Calculations on O vacancy in the vicinity of the a-InGa3Zn2O8/a-Al2O3 interface (distance to interface 2 = 6.5 Å, in a-InGa3Zn2O8, nearest neighbors 1 × Ga, 2 × In, 1 × Zn) with TASK (remark: one site in one model; the glass itself may hold the carrier; a nearby site is lower; a lower state of another sort isn't counted; not converged with the cell's size; a lower structure may be missing; the same calculation in HSE06 missed its lab check) yield a +2/0 CTL referenced to the VBM of amorphous InGa3Zn2O8 of 1.99 eV.